Computed values

* MgO (space group Fm-3m), Ga on Mg's site next to Sc on Mg's site, charge -1, spin 1/2, about C2v symmetry, nucleus: Mg with 6 O at 2.09 to 2.16 Å, 2.88 Å from the atom with the most spin, mean of 4 alike: PBEsol on HSE06 geometries (remark: not a gapped ground state in this method) CQ(²⁵Mg) 2.30 MHz, local spin population from Voronoi analysis 0.018 electrons